First-principles data

bare Mo(110) vs. methylated a-SiO2 as a SiOCH model (2.8 nm⁻² Si-CH3, 1.4 nm⁻² OH), initial uptake of bis(cyclopentadienyl)dihydridomolybdenum with no inhibitor, 10 Pa precursor partial pressure; transition-state theory on r2SCAN+rVV10 (no better than guessing on published processes) (remark: this method missed its lab check on sticking probabilities; first steps on ideal surfaces, not a film's selectivity; one patch of a glass that a learned potential made; the slab may have a lower form; this approach missed its lab check on selectivity; uptake on Mo(110) may be too high); log10 of the ratio of the uptake rate on Mo(110) to that on SiOCH at 150 °C 17.6; log10 of the ratio of the uptake rate on Mo(110) to that on SiOCH at 250 °C 15.4; log10 of the ratio of the uptake rate on Mo(110) to that on SiOCH at 350 °C 13.8